Calculated properties

Y6SiC2I6 in No. 12 was studied in HSE06+D3(BJ) (remark: doubtful: it includes the strain energy of another functional's geometry), where its energy of mixing from Y2CI2 and Y2SiI2 in the R-3m structure equals 26.57 meV/atom.